First-principles data

EuPtSb [Pnma] was studied in PBE+U, where its highest spin magnetic moment among all atomic sites equals 6.710 Bohr magnetons. Within PET-OMAD-S (machine-learned potential), Sn5Sb [Cm] is found to have an E_f of -0.02 eV per atom. Within DFT-PBE, K5ClBr4 [I4/mmm] is found to have a crystallographic density D_x of 2.487 g/cm^3, a nearest-neighbor distance averaged over all atoms of 3.283 Å, a lattice constant a of 4.705 Å, a c-axis length of 33.22 Å and a mean distance between the potassium site and the 6 closest atoms of 3.325 Å. Pb2ZrTiO6 (PZT 50/50) [I4/m] (-1.5% biaxial strain in the (001) plane) was studied in DFT (LDA), where its theoretical direct gap E_g,dir equals 1.974 eV. Within AM05, Ti4CdAlC2 [P-6m2] (+1.6% biaxial strain in the (10-10) plane, other dimensions held) is found to have a theoretical energy band gap of 0.00 eV. Within AM05, Ru5Rh [P-3m1] is found to have an electronic density of states near the Fermi level (within about 0.4 eV) of 0.889 states/eV per atom. SiGe [P63mc] (-4.5% biaxial strain in the (0001) plane) was studied in DFT-PBEsol, where its out-of-plane strain ε_⊥ for the (0001) orientation equals 2.025 %. Cu3NbSe2S2 [Cmm2] (+0.5% biaxial strain in the (001) plane) was studied in DFT-r2SCAN, where its theoretical direct gap E_g,dir equals 2.063 eV.